| crystal | space group | case | functional | remark | result |
|---|---|---|---|---|---|
| orthorhombic intermetallic La₂Rh₄AgSn₃ | C222, no. 21 | Sn-site Pb (Pb_Sn) (8-fold site), 1 of 9 replaced | r2SCAN meta-GGA | - | a 6.163 Å; unit cell dimension b 6.166 Å; c lattice constant 11.34 Å; average distance from the dopant site to its 8 nearest neighbors 2.948 Å; change in cell volume per atom 0.463 % |
| WSi2O6 | C2/c | (001) surface, 4.8 Å film | r²SCAN+rVV10 | doubtful: the gap is so narrow that the bands may be crossed or inverted | calculated minimum vertical band gap 0.408 eV |
| Ti2Ag | I4/mmm | (100) surface, 7.3 Å film | r2SCAN meta-GGA | - | calculated energy band gap 0.0 eV |
| FeNi2 | - | (001) film, about 9 Å thick | DFT (PBEsol) | - | average DOS within approximately ±0.2 eV of the Fermi level 0.937 states/eV per atom; DOS spin polarization near EF -61.21 %; largest local magnetic moment (spin contribution) 3.020 Bohr magnetons |
| tetragonal intermetallic Fe₃Co₂ | I4/mmm, no. 139 | - | MACE-MPA-0 (machine-learned potential) | - | lowest q = 0 optical phonon frequency ν_opt (minus sign if imaginary) 160.8 cm⁻¹ |
| monoclinic scandium cobalt silicide (Sc₂CoSi₂) | C2/m, no. 12 | neutral Sc vacancy defect (Vac_Sc) (10-fold site), 30 atoms/cell | r²SCAN+rVV10 | - | average DOS within approximately ±0.4 eV of the Fermi level 0.625 states/eV per atom |
| (1 0 1)-oriented tetragonal intermetallic V₅Ir₄Pt surface | P4/mmm, no. 123 | 10.7 Å thick film | HSE06 hybrid DFT | - | E_vac − EF 4.2 eV |
| PdFe4Ni2 | P-1 | - | HSE06 hybrid DFT | - | net magnetization 2.0 μB/atom |
| Ti2Rh3Cu | - | (10-10) film, about 7 Å thick ({211} on the underlying cubic axes), with Mn for the outermost Cu | DFT (PBEsol) | - | average nearest-neighbor distance 2.503 Å; z_max − z_min of the atomic positions 6.318 Å; nearest-neighbour distance from a substitution site to the rest of the slab 2.565 Å |
| LaCuGa | P-62m | (10-10) surface, 6.1 Å film | r²SCAN+SOC | - | average DOS within approximately ±0.2 eV of the Fermi level 0.817 states/eV per atom |
| trigonal magnesium lead tin sulfide (MgPb₃Sn₂S₆) | P3m1, no. 156 | S-site Cl (Cl_S) (site 6 of 6), 1 of 18 replaced | r²SCAN+rVV10 | doubtful: it includes the strain energy of another functional's geometry | substitutional energy -0.1 eV |
| monoclinic copper vanadium oxide (CuVO₃) | Cm, no. 8 | (0 1 0)-oriented surface, 6.3 Å thick film | r2SCAN meta-GGA | doubtful: it includes the strain energy of another functional's geometry | E_surf 0.9 J m⁻² |
| RbK5P2 | P3m1 | (11-20) surface, 11.3 Å film | DFT (PBEsol) | - | E_surf 0.2 J m⁻² |
| monoclinic Bi₅S₃SbTe₆ | Cm, no. 8 | - | rVV10 | - | ΔHf -0.3 eV/atom |
| (112̄0)-oriented trigonal Pb₂SeSnTe₂ surface | P3m1, no. 156 | 8.9 Å thick film | SCAN | - | ionisation energy 4.8 eV |
| LiCrSe2 | R-3m | - | HISS | - | calculated energy band gap 1.6 eV |
| cubic O₇Si₂V₂ | Fd3̄m, no. 227 | O-site S (S_O) (next to 4 V), 1 of 28 replaced | HSE06 hybrid DFT | - | calculated largest energy gap near the Fermi level 2.813 eV; calculated electronic gap between occupied and empty levels 2.813 eV; net magnetic moment of the simulation cell (spin only) 16 Bohr magnetons; largest local magnetic moment (spin contribution) 1.694 Bohr magnetons |
| trigonal intermetallic Ta₅Mo₄ | P3̄m1, no. 164 | - | r2SCAN meta-GGA | - | average DOS within approximately ±0.4 eV of the Fermi level 0.786 states/eV per atom |
| monoclinic ordered Hf₀.₅Ti₀.₅V₄Si₃ | C2, no. 5 | neutral Si vacancy defect (Va_Si) (10-fold site), 32 atoms/cell | r2SCAN meta-GGA | - | average DOS within approximately ±0.4 eV of the Fermi level 0.778 states/eV per atom |
| Hf4SSe6Te | P3m1 | - | r²SCAN+D3(BJ) | - | a 3.759 Å; c lattice constant 25.00 Å |
| (112̄0)-oriented rhombohedral ordered Cd₀.₂₅Zn₀.₇₅Se₀.₅Te₀.₅ surface | R3m, no. 160 | 4.2 Å thick film | HSE06 hybrid DFT | - | E_surf 0.2 J m⁻² |
| Ta3V3Si2 | R32 | - | HSE12s | - | calculated energy band gap 0.0 eV |
| IrO2 | Pa-3 | Si substituting for O, 1 in 32 | HSE06 hybrid DFT | - | average DOS within approximately ±0.4 eV of the Fermi level 0.453 states/eV per atom |
| LaPdAuSn2 | P4/nmm | (100) surface, 9.2 Å film | HSE06 hybrid DFT | - | calculated energy band gap 0.0 eV |
| delafossite CoO₂Pd | R3̄m, no. 166 | Pd-site Y (Y_Pd), 1 of 7 replaced | r2SCAN meta-GGA | - | substitutional energy -4.0 eV |
| tetragonal ordered AlAs₀.₅P₀.₅ | P4/mmm, no. 123 | - | DFT (PBEsol) | doubtful: the cell and its end members may not have kept one structure | energy relative to the composition-weighted average of AlAs and AlP in their Fm3̄m forms 19.22 meV/atom |
| tetragonal intermetallic Hf₂MnRh | P4/mmm, no. 123 | - | HSE06 hybrid DFT | - | average DOS within approximately ±0.2 eV of the Fermi level 0.209 states/eV per atom |
| SrPdF5 | C2/c | - | HISS | doubtful: a missing or small moment may come from starting with too little spin, or none | calculated largest energy gap near the Fermi level 1.700 eV; calculated electronic gap between occupied and empty levels 0.000 eV |
| (101̄0)-oriented hexagonal FSeY surface | P6₃/mmc, no. 194 | 10.5 Å thick film | HSE06 hybrid DFT | - | calculated minimum vertical band gap 2.936 eV |
| monoclinic Ag₂CdSSe₃Si | Cm, no. 8 | - | HISS | - | calculated energy band gap 1.9 eV |
| 6H-BaO₃Ru | P6₃/mmc, no. 194 | - | r²SCAN+rVV10 | - | ΔHf -2.1 eV/atom |
| Cu2InGaS4 | I-42m | Ag substituting for Cu, 25% Ag | evGW@r²SCAN | - | calculated largest energy gap near the Fermi level 0.909 eV; calculated electronic gap between occupied and empty levels 0.909 eV |